Formula & System & Functional & Remark & Hf 4f7/2 core-level binding energy (CLBE, from the surface's pre-adsorption vacuum level, aligned to one measured peak) [eV] \\
\hline
clean m-HfO2(-111) & surface Hf atom (bonded to 5 O, and to F of the adsorbate; 1.0 Å below the adsorbate-free surface's top heavy atom) beside reacted NF3 (split into NO (with O from the slab, with no bond to the surface) and 3 × F (on Hf)), 0.76 nm⁻² coverage & HSE06 ΔSCF on r2SCAN+rVV10 geometries & its lab check passed, but had no case like this; its calibration, in a metal, may not carry over; other products may be lower; less sure for a transition metal in a compound & 22.11 \\